Calculated properties

Compound & Symmetry & Case & Functional & Result \\
\hline
zinc-blende magnesia & - & - & MACE-MPA-0 (machine-learned potential) & max. Γ phonon freq. (computed cell) 491.7 cm^-1 \\
TaNbN$_{2}$ & P$\bar{6}$m2, No. 187 & point defect C$_{\mathrm{N}}$, 1/18 substitution & PBEsol & electronic DOS in a window of about ±0.4 eV centered on the Fermi energy 0.224 states/eV per atom \\